PBEsol run on D022 NbPd₃ finished: density of states N(E) averaged over approximately E_F ± 0.2 eV = 0.463 states/eV per atom, mean carrier speed at the Fermi energy = 4.582 10⁵ m/s
LDA run on AlN₂Nb (R3̄m, #166) finished: density of states N(E) averaged over approximately E_F ± 0.2 eV = 0.226 states/eV per atom, mean carrier speed at the Fermi energy = 4.596 10⁵ m/s
PBE run on TaNbN (Cm), +4.5% biaxial strain in the (001) plane, other dimensions held finished: density of states N(E) averaged over approximately E_F ± 0.2 eV = 0.399 states/eV per atom
LDA run on C₂In₂Sr₃Ti₃ (P4̄m2, #115), constrained to the Sr₃Hf₃In₂C₂ lattice finished: density of states N(E) averaged over approximately E_F ± 0.2 eV = 0.650 states/eV per atom
r2SCAN run on niobium phosphide (Pnma, #62) finished: density of states N(E) averaged over approximately E_F ± 0.2 eV = 0.357 states/eV per atom
r2SCAN run on B₂InSb₃ (P3m1, #156), at 1.5 GPa finished: density of states N(E) averaged over approximately E_F ± 0.2 eV = 0.365 states/eV per atom
LDA run on AuHf₂ (I4/mmm, #139), under biaxial strain of +1.5% in the (001) plane, other dimensions fixed finished: density of states N(E) averaged over approximately E_F ± 0.2 eV = 0.388 states/eV per atom, mean carrier speed at the Fermi energy = 4.647 10⁵ m/s
r2SCAN run on PtCdGa4Bi4 (C222), at 4.5 GPa finished: density of states N(E) averaged over approximately E_F ± 0.2 eV = 0.428 states/eV per atom
PBE run on Al₄CoRhW₂ (R3̄m, #166), at 12 GPa finished: density of states N(E) averaged over approximately E_F ± 0.2 eV = 1.129 states/eV per atom, spin polarization near E_F = -52.92 %, largest atomic spin magnetic moment = 0.874 Bohr magnetons
PBEsol+D3(BJ) run on Au₃CuSn₄ (P2/m, #10), uniaxial strain ε = -3% along [001] finished: density of states N(E) averaged over approximately E_F ± 0.2 eV = 0.331 states/eV per atom
vdW-DF-cx run on S₂Se₂TaW (P3m1, #156), (0001) plane strained biaxially by -1.6% finished: density of states N(E) averaged over approximately E_F ± 0.2 eV = 0.435 states/eV per atom
PBEsol run on BaCaNb₂O₆ (P4/mmm, #123), (001) plane strained biaxially by -1% finished: density of states N(E) averaged over approximately E_F ± 0.2 eV = 0.245 states/eV per atom, strain energy = 3.359 meV per atom, average in-plane normal stress (+ tensile, − compressive) = -4.123 GPa
PBEsol run on Au₂BiIn₂ (P3m1, #156) finished: density of states N(E) averaged over approximately E_F ± 0.2 eV = 0.375 states/eV per atom
r2SCAN run on calcium iridate (Cmcm, #63), (001) plane strained biaxially by +1.6% finished: density of states N(E) averaged over approximately E_F ± 0.2 eV = 0.289 states/eV per atom, spin polarization near E_F = -67.36 %, largest atomic spin magnetic moment = 0.616 Bohr magnetons
vdW-DF-cx run on AlCu₂Ni (R3̄m, #166), uniaxial strain ε = +0.75% along [0001] finished: density of states N(E) averaged over approximately E_F ± 0.2 eV = 0.607 states/eV per atom, mean carrier speed at the Fermi energy = 4.411 10⁵ m/s, strain energy = 0.484 meV per atom, uniaxial tensile stress (negative in compression) = 1.691 GPa
LDA run on HfSi₄Ti₃ (Pm, #6), (001) plane strained biaxially by -4.5% finished: density of states N(E) averaged over approximately E_F ± 0.2 eV = 0.314 states/eV per atom, strain energy = 59.15 meV per atom, average in-plane normal stress (+ tensile, − compressive) = -14.27 GPa
LDA run on B₂InMn₂ (Cmmm, #65) finished: density of states N(E) averaged over approximately E_F ± 0.2 eV = 0.752 states/eV per atom
revTPSS run on HfN₅Nb₂Zr₂ (R3m, #160), under biaxial strain of +1.6% in the (0001) plane, other dimensions fixed finished: density of states N(E) averaged over approximately E_F ± 0.2 eV = 0.363 states/eV per atom
rSCAN run on GeRuSe4 (Cmmm), at 0.5 GPa finished: density of states N(E) averaged over approximately E_F ± 0.2 eV = 0.739 states/eV per atom
WC run on ScTiH4 (R-3m) finished: density of states N(E) averaged over approximately E_F ± 0.2 eV = 0.332 states/eV per atom
PBEsol run on B2 AuZn (Pm-3m) finished: density of states N(E) averaged over approximately E_F ± 0.2 eV = 0.237 states/eV per atom, mean carrier speed at the Fermi energy = 14.55 10⁵ m/s
PBE run on Pb4Si3C (P3m1) finished: density of states N(E) averaged over approximately E_F ± 0.2 eV = 0.272 states/eV per atom
LDA run on NaSrHg2 (Fm-3m) finished: density of states N(E) averaged over approximately E_F ± 0.2 eV = 0.762 states/eV per atom, mean carrier speed at the Fermi energy = 5.767 10⁵ m/s
PBE run on SnTe₄Ti (P3m1, #156) finished: density of states N(E) averaged over approximately E_F ± 0.2 eV = 0.574 states/eV per atom